{"formula": "amorphous SiO2 with a methylated surface, used as a model of SiOCH, having 2.8 Si-CH3 and 1.4 OH per square nanometer", "case": "reaction OH* + ethanedithiol → C2H5S2* + H2O (ethanedithiol = 1,2-ethanedithiol), A = 1.45 nm² per cell", "xc": "optB88-vdW//r2SCAN+rVV10", "remark": "not checked against measurements; one patch of a glass that a learned potential made; the slab may have a lower form", "reaction energy (from the separated reactants to the adsorbed products) [eV]": -0.16, "reaction energy (from the separated reactants to the separated products) [eV]": 0.10, "desorption energy of the gaseous product [eV]": 0.26}
{"formula": "a-InGaZnO4 (cooling rate 3 K/ps)", "case": "Ga atom (with a share of the trapped electrons; neighbours O at 1.86, 1.91 and 1.93 Å; nearest metal In at 2.80 Å; 1.83 Å from the defect) at an O vacancy holding one H (charge -1; as H on metal; the missing O was bonded to 1 In, 1 Ga and 1 Zn; nearest metals In at 1.7 Å, Ga at 1.8 Å, Zn at 2.1 Å, Zn at 2.8 Å and Ga at 3.1 Å)", "xc": "LAK on r2SCAN geometries", "remark": "such values missed their lab check; a learned potential made the glass; metals trap two of the electrons, and in HSE06 such forms are almost never as stable as charge +1", "quadrupole coupling C_Q of ⁷¹Ga [MHz]": 9.8, "field-gradient asymmetry η": 0.89}